Computed values

Hg2(CN2)Cl2 (space group P21/c) by r²SCAN -> formation energy from the elements -0.11 eV per atom
MgNbB₄ (space group No. 71) by r²SCAN -> formation energy from the elements -0.51 eV per atom
Sc₂Ru₆C (space group No. 225), wavelength: 633, thickness: 10 by r²SCAN -> average C_abs/V of a small sphere in water (λ = 700–1350 nm) 3.8 μm² per μm³, mean imaginary relative permittivity ε″ due to interband transitions in the 800–2500 nm range 60.1
KMo₃S₃ (space group No. 176) by GGA-PBEsol -> formation energy from the elements -0.86 eV per atom
Dy₂ZrS₄ (space group No. 65) by GGA-PBEsol -> average volume per atom 22.0 A^3/atom
Tl₃NbSe₄ (space group No. 217), temperature: 600, doping: 21 by a relaxation time of 10 fs in r2SCAN -> maximum n-type power factor at 600 K (τ = 10 fs) 56.5 μW/(cm K²), peak thermoelectric power factor (PF) for holes at 600 K with a constant relaxation time of 10 fs 53.7 μW/(cm K²)
Cu₂Ge₂SiAs₄ (space group No. 119) by a learned potential, at 300 K with vibrations, on a structure that the potential relaxed and DFT didn't -> volume at room temperature from a machine-learned potential including vibrational effects 20.92 A^3/atom
monoclinic Nb₆C₅ by r²SCAN -> formation energy from the elements -0.70 eV per atom
TiWO₂(PO₄)₂ (space group No. 1) by r²SCAN -> high-frequency dielectric constant ε_∞ (r2SCAN) 4.12
rock-salt dysprosium monosulfide by r²SCAN -> average volume per atom 20.8 A^3/atom
BaIn₂Pb₂ (space group No. 12) by r²SCAN -> density 7.73 g/cm3, energy above the lowest-energy combination of other phases 103 meV atom⁻¹, E_coh 2.85 eV per atom, DOS at the Fermi level 0.47 per eV per atom
Cr₃Ti₂CN₄ (space group No. 166) by r²SCAN -> formation energy from the elements -1.10 eV per atom
InTiO(PO4) (space group Pna21) by r2SCAN+rVV10 -> magnetic moment 0.00 μ_B/atom
CaLa₂GeCl₄ (space group No. 164) by r2SCAN with spin-orbit coupling -> r2SCAN spin splitting at the valence band maximum 0.000 meV, Rashba parameter at the VBM (r2SCAN) 0.00 eV Å, r²SCAN spin-splitting energy ΔE at the CBM 0.000 meV, Rashba parameter at the conduction band minimum (r2SCAN) 0.00 eV Å, r2SCAN VBM valley splitting 0.000 meV
HfCoGe (space group No. 189) by r²SCAN -> calculated bandgap 0.00 eV
FeNiP₄ (space group No. 10) by r2SCAN+rVV10 -> average volume per atom 13.2 A^3/atom